DFT results

compound, space group, system, method, magnetic moment on the Re atom [Bohr magnetons], defect relaxation volume [Å3], closest Re-Al contact [angstrom], closest Re-Ta contact [angstrom]
Ta2AlC, "P6_3/mmc, #194", interstitial rhenium, r2SCAN, 0, 13.7, 2.36, 2.65